DFT (PBEsol) run on Mn2Co3Al [Cmmm], (010) surface, 11.9 Å film finished: workfunction = 4.96 eV
HSE12s run on Ti₂CN [P1̄, No. 2], Si atom occupying a C lattice site (site 1 of 2), site fraction 1/6 finished: DOS within ~0.4 eV of E_F = 0.258 states/eV per atom
TASK run on BaScAuSe₃ [P2₁/m, No. 11] finished: electron band mass = 0.65 m_0
PBEsol+SOC run on SrPt₂CuGa (100) surface [I4̄m2, No. 119], 4.2 Å thick finished: workfunction = 3.90 eV
hybrid DFT (HSE06) run on Pb2SnS2Se [P-3m1], (10-10) surface, 10.9 Å film finished: ionization energy = 4.98 eV
rVV10 run on IrNiSe₄ [C2/m, No. 12], neutral missing Ir atom, 36 atoms per supercell, pure elements as reference (remark: doubtful: the cell, or its vacuum, may be too small for this result) finished: defect formation enthalpy ΔH_f = 1.54 eV
DFT (PBEsol) run on beta-MoGe₂ [I4/mmm, No. 139], Pb atom occupying a Ge lattice site, site fraction 1/18 (remark: doubtful: the average over energy may be far from the value at the Fermi level itself, and can even change the other way) finished: DOS within ~0.4 eV of E_F = 0.268 states/eV per atom
DFT (PBEsol) run on Lu₂ZnO₄ [C2/m, No. 12], Cd atom occupying a Zn lattice site, site fraction 1/4 finished: computed largest energy gap near the Fermi level = 2.430 eV, computed occupied-unoccupied gap = 2.430 eV